Computed values

reactant complex of the gas-phase oxidative addition Ir(hfac)(CO) + N2H4 → Ir(hfac)(NH2)2(CO), singlet; hfac: hexafluoroacetylacetonate | ωB97X-D3(BJ) | N-N distance (bond that the reaction breaks) 1.46 Å | N-N Mayer bond order (bond that the reaction breaks) 1.05 | Ir-N distance (shorter bond that the reaction forms) 2.06 Å | Ir-N Mayer bond order (shorter bond that the reaction forms) 0.69 | Ir-N distance (longer bond that the reaction forms) 3.00 Å | Ir-N Mayer bond order (longer bond that the reaction forms) 0.05
formation of RuH₂(NH₂)₂(PF₃)₃ from RuH₂(PF₃)₃ and N₂H₄ by gas-phase oxidative addition | ωB97X-D3(BJ) (remark: a species has a lower, rearranged form; a species is a high-lying quintet, not what would really form) | N-N distance (broken bond, in the product) 5.21 Å | N-N Mayer bond order (broken bond, in the product) 0.00 | Ru-N distance (shorter new bond in the product) 2.65 Å | Ru-N Mayer bond order (shorter new bond in the product) 0.21 | Ru-N distance (longer new bond in the product) 2.70 Å | Ru-N Mayer bond order (longer new bond in the product) 0.17